Calculated properties

Q: What does r2SCAN+U give for KHgCrF6 [P-31c]?
A: The size of the spin moment per chromium atom with spin-orbit interaction included is 2.41 μ_B.

Q: What does r²SCAN give for CaEu2OsO6 [P21/c, monoclinic]?
A: The site-projected magnetic moment of Eu is 6.30 μ_B and the site-projected magnetic moment of Os is -1.37 μ_B.

Task: estimate the r²SCAN result for AlB2-type CrB2 [P6/mmm].
Answer: Cr 3d PDOS at E_F (states/eV/Cr atom) 0.89 and B 2p PDOS at E_F (states/eV/B atom) 0.094

Task: estimate the r2SCAN shifted to the HSE06 gap result for YAlO3 [Pnma].
Answer: RI at 589 nm (along a) 1.92, index of refraction along b at a wavelength of 589 nm 1.90 and refractive index along the c axis at 589 nm 1.93
Experimentally, it has a refractive index of 1.938 (at 589 nm).

Q: What does r²SCAN give for ScFe4Sn6 [I-42m, tetragonal]?
A: The E_form is 0.05 eV atom⁻¹.

Task: estimate the r²SCAN result for Zr8Sn2C3N3 [P-3m1, trigonal].
Answer: DOS(E_F) (with SOC) 0.28 per eV per atom

Q: What does r²SCAN give for Ce2(CN2)NCl [Cmmm, orthorhombic]?
A: The electron effective mass along a is 3.8 m_e, the electron effective mass along the c axis is 4.8 m_e and the electron effective mass along the b axis is 14 m_e.

Task: estimate the r²SCAN result for Sr2RhCu6Zn [C2/m, monoclinic].
Answer: E_form -0.09 eV atom⁻¹